Computed values

revPBE predicts that a sheet of Bi2Te3 has a valence band maximum below the vacuum level of 5.35 eV.

PW91 gives Ge2N2O in Cmc21 a calculated band gap of 2.85 eV.

PBE predicts that YScN2 in P-1, triclinic has an average volume per atom of 13.2 Å³/atom.

HSE06@PBE gives LiAuI4 in P21/c, monoclinic a calculated band gap of 0.95 eV.